DFT results

Q: What does rev-vdW-DF2 give for atomic hydrogen adsorbed on iridium (111) with fluorine preadsorbed at 13.6 atoms/nm² (supercell area of 1.03 nm²)?
A: The shortest bond from adsorbate H to surface Ir is 1.60 Å.